At the rev-vdW-DF2 level, Al in place of one Si atom 2.5 Å below the Si-terminated tetragonal WSi2(112) surface shows a perpendicular height of aluminum measured from the outermost atoms of the clean surface of -2.51 Å, an off-centre displacement of the aluminum atom of 0.04 Å, a distance from the aluminum atom to its nearest silicon neighbor of 2.51 Å, a distance from the aluminum atom to its nearest tungsten neighbor of 2.63 Å, a net charge on aluminum (Bader partitioning) of 1.85 e and a largest host-lattice atomic displacement u_max of 0.35 Å. According to rev-vdW-DF2, Al in place of one Ru atom in the top plane of the Al/Ru-terminated RuAl(110) surface has a perpendicular height of aluminum measured from the outermost atoms of the clean surface of 0.10 Å, an off-centre displacement of the aluminum atom of 0.12 Å, an Al–Al separation to the closest aluminum atom of 2.69 Å, a distance from the aluminum atom to its nearest ruthenium neighbor of 2.82 Å, a net charge on aluminum (Bader partitioning) of 0.48 e and a largest host-lattice atomic displacement u_max of 0.18 Å. According to rev-vdW-DF2, substitutional Al at the Mo site 0.1 Å below the Mo/Si-terminated (110) surface of tetragonal MoSi2 has a perpendicular height of aluminum measured from the outermost atoms of the clean surface of -0.10 Å, an off-centre displacement of the aluminum atom of 0.00 Å, a distance from the aluminum atom to its nearest silicon neighbor of 2.61 Å, a distance from the aluminum atom to its nearest molybdenum neighbor of 3.12 Å, a net charge on aluminum (Bader partitioning) of 1.43 e and a largest host-lattice atomic displacement u_max of 0.10 Å. At the rev-vdW-DF2 level, one Al atom filling a single Si vacancy in the uppermost plane of the Co/Si-terminated CoSi2 (110) facet shows a perpendicular height of aluminum measured from the outermost atoms of the clean surface of 0.05 Å, an off-centre displacement of the aluminum atom of 0.09 Å, a distance from the aluminum atom to its nearest cobalt neighbor of 2.39 Å, a distance from the aluminum atom to its nearest silicon neighbor of 2.65 Å, a net charge on aluminum (Bader partitioning) of 1.50 e and a largest host-lattice atomic displacement u_max of 0.11 Å. At the rev-vdW-DF2 level, Al in place of one N atom in the top plane of the N-terminated ε-TaN(10-11) surface (structural relaxation displaces aluminum from the site) (remark: metastable, as the impurity lies lower away from the site) shows a perpendicular height of aluminum measured from the outermost atoms of the clean surface of 0.91 Å, an off-centre displacement of the aluminum atom of 1.98 Å, a distance from the aluminum atom to its nearest nitrogen neighbor of 2.02 Å, a net charge on aluminum (Bader partitioning) of 0.40 e and a largest host-lattice atomic displacement u_max of 0.12 Å. According to rev-vdW-DF2, Ni/Si-terminated NiSi(010) with one Si atom 1.6 Å below the surface replaced by Al (lattice parameters b < a < c) has a perpendicular height of aluminum measured from the outermost atoms of the clean surface of -1.63 Å, an off-centre displacement of the aluminum atom of 0.10 Å, a distance from the aluminum atom to its nearest nickel neighbor of 2.34 Å, a distance from the aluminum atom to its nearest silicon neighbor of 2.64 Å, a net charge on aluminum (Bader partitioning) of 1.81 e and a largest host-lattice atomic displacement u_max of 0.17 Å. According to rev-vdW-DF2, Al in place of one Co atom 4.1 Å below the Al/Co-terminated CoAl(110) surface has a perpendicular height of aluminum measured from the outermost atoms of the clean surface of -4.06 Å, an off-centre displacement of the aluminum atom of 0.08 Å, an Al–Al separation to the closest aluminum atom of 2.55 Å, a distance from the aluminum atom to its nearest cobalt neighbor of 2.74 Å, a net charge on aluminum (Bader partitioning) of 0.32 e and a largest host-lattice atomic displacement u_max of 0.17 Å.